DFT-r2SCAN predicts that TiRhCuGa (F-43m, No. 216) ((111) in-plane biaxial strain of +2.4%, no out-of-plane cell relaxation) has an avg. NN distance rNN of 2.601 Å, a smallest first-neighbour distance of gallium of 2.589 Å and a longest Ga–neighbour distance in the first coordination sphere of 2.682 Å.
MS2 predicts that CaNiAgSi2 (I-4m2, No. 119) (remark: doubtful: it includes the strain energy of another functional's geometry) has a formation energy per atom of -0.25 eV/atom.